Simulation summary

[RPBE ΔSCF on r2SCAN+rVV10 geometries] pristine molybdenum (110) substrate, surface Mo atom (bonded to 10 Mo, and to I of the adsorbate; level with the adsorbate-free surface's top heavy atom; one of 6 alike) beside intact adsorbed TiI4, adsorbed at an areal density of 0.89/nm² (remark: its lab check passed, but had no case like this; partly dissociated, with a bond stretched by over 18%; at best metastable, as a reacted form is lower): binding energy of the Mo 3d5/2 photoemission line (zero at the Fermi level, calibrated using one measured line) = 227.65 eV, Mo 3d5/2 relative binding energy (substrate line set to zero) = -0.25 eV
[r2SCAN ΔSCF] monoclinic-phase HfO2(010) capacitor with Mo(110) electrodes and 5.6 excess O atoms per nm², Mo atom (bonded to 1 N at 1.90 Å and 10 Mo at 2.59 to 3.36 Å; bonded to the added N; in the electrode's outer plane) at N on O's site (1.7 Å into the monoclinic HfO2(010) from the electrode's outer plane) in a stack (remark: atoms' shifts narrowly missed their lab check; one small model of the interface): Mo 3d5/2 CEBE (zero at E_F, scale calibrated to one measured line) = 228.12 eV, ΔBE of Mo 3d (reference: mean line inside the electrode, defect absent) = -0.01 eV